Calculated properties

LiHgBiF6 [P3] by GGA-PBEsol => single-crystal elastic constant C13 58.21 GPa, single-crystal elastic constant C33 125.4 GPa, single-crystal elastic constant C44 34.97 GPa, ν_H 0.331, longitudinal wave speed c_L in a polycrystal 3.666 km s⁻¹, transverse sound velocity v_t of the polycrystalline aggregate 1.842 km s⁻¹
Hf2CAl [R3m] by GGA-PBEsol => single-crystal elastic constant C13 68.83 GPa, single-crystal elastic constant C33 265.1 GPa, single-crystal elastic constant C44 99.29 GPa, direction-averaged Drude plasma frequency 3.825 eV, intraband plasma energy for polarisation parallel to the basal plane 4.582 eV, Drude ħω_p (c-axis component) 1.384 eV
AlGaAg2S4 [I-4] by DFT-LDA => single-crystal elastic constant C13 72.09 GPa, single-crystal elastic constant C33 96.97 GPa, single-crystal elastic constant C44 28.34 GPa, ν_H 0.373, longitudinal wave speed c_L in a polycrystal 5.008 km s⁻¹, transverse sound velocity v_t of the polycrystalline aggregate 2.254 km s⁻¹
SbAuNiSn [P3m1] by GGA-PBEsol => single-crystal elastic constant C13 76.70 GPa, single-crystal elastic constant C33 183.8 GPa, single-crystal elastic constant C44 40.06 GPa, direction-averaged Drude plasma frequency 5.988 eV, intraband plasma energy for polarisation parallel to the basal plane 6.514 eV, Drude ħω_p (c-axis component) 4.766 eV
Zn4Hg2S3Se3 [P3m1] by GGA-PBEsol => single-crystal elastic constant C13 43.28 GPa, single-crystal elastic constant C33 118.2 GPa, single-crystal elastic constant C44 20.89 GPa, ν_H 0.336, longitudinal wave speed c_L in a polycrystal 3.989 km s⁻¹, transverse sound velocity v_t of the polycrystalline aggregate 1.982 km s⁻¹
NaCd2AlS4 [I-42m] by vdW-DF3-opt2 => single-crystal elastic constant C13 44.41 GPa, single-crystal elastic constant C33 46.62 GPa, single-crystal elastic constant C44 23.77 GPa, ν_H 0.365, longitudinal wave speed c_L in a polycrystal 4.420 km s⁻¹, transverse sound velocity v_t of the polycrystalline aggregate 2.037 km s⁻¹
Li5PTe [P4/mmm] by GGA-PBEsol => single-crystal elastic constant C13 22.79 GPa, single-crystal elastic constant C33 61.83 GPa, single-crystal elastic constant C44 44.45 GPa, ν_H 0.171, longitudinal wave speed c_L in a polycrystal 5.221 km s⁻¹, transverse sound velocity v_t of the polycrystalline aggregate 3.289 km s⁻¹
LiPd2Ni9 [P-3m1] by GGA-PBEsol => single-crystal elastic constant C13 104.7 GPa, single-crystal elastic constant C33 357.6 GPa, single-crystal elastic constant C44 76.11 GPa, maximum local spin moment 0.623 μB, ν_H 0.296, longitudinal wave speed c_L in a polycrystal 5.846 km s⁻¹